DFT results

DFT-PBE gives Hf5C4S (P63/mmc) a rigidity modulus of 145.4 GPa and an E-modulus of 352 GPa.
r2SCAN+rVV10 gives B₁₁K₃Si₅ (Cm, No. 8) a density ρ of 2.41 g/cm3, an energy above the lowest-energy combination of other phases of 83 meV per atom and a cohesive energy of 5.08 eV/atom.